Calculated properties

[r2SCAN+U] LiMn2AsO6 (P1, No. 1), element: Li: energy above hull after full Li removal = 107 meV/atom
[r2SCAN+U] LiNiPO4 (Imma, No. 74), element: Li: energy above hull after full Li removal = 190 meV/atom
[r2SCAN+U] LiFeVO4F (P-1, No. 2), element: Li: energy above hull after full Li removal = 153 meV/atom
[r2SCAN+U] LiFeF4 (P2_1/c, No. 14), element: Li: energy above hull after full Li removal = 29 meV/atom